When the reaction AsH3(g) → AsH2* + H* (dissociative adsorption) at two neighbouring atoms of a step's edge (bare Si and bare Si) on stepped Si(001)-(2×1) with nonrebonded SB steps, H-terminated except at the reaction site (surface cell area 4.73 nm²) is calculated with r²SCAN+rVV10, the d(As–Si) at the TS (bond formed) is 2.39 Å, the d(H–Si) at the TS (bond formed) is 2.63 Å, the transition-state interatomic distance of the As–H bond broken in the reaction is 1.53 Å and the νi(TS), lower bound is 64 cm⁻¹.
When the reaction AsH3(g) → AsH2* + H* (dissociative adsorption) at the two atoms of one dimer (bare Si and bare Si) on clean Si₀.₅Ge₀.₅(001)-(2×1) surface (surface cell area 2.46 nm²) is calculated with r²SCAN+rVV10 (remark: one random arrangement of the alloy), the d(As–Si) at the TS (bond formed) is 2.41 Å, the d(H–Si) at the TS (bond formed) is 2.15 Å, the transition-state interatomic distance of the As–H bond broken in the reaction is 1.63 Å and the νi(TS), lower bound is 834 cm⁻¹.